First-principles data

At the DFT (r2SCAN) level, CsV2O5 (P21/m) shows a net magnetic moment μ of 0.12 μB/atom.